Calculated properties

the reaction cyclo[CCHCHCHCH]* → cyclo[CCCHCHCH]* + H* on Al-terminated D023-ZrAl3(110)
functional: rev-vdW-DF2
remark: not checked against measurements
reaction energy relative to isolated adsorbed species, without coadsorbate interactions: -0.02 eV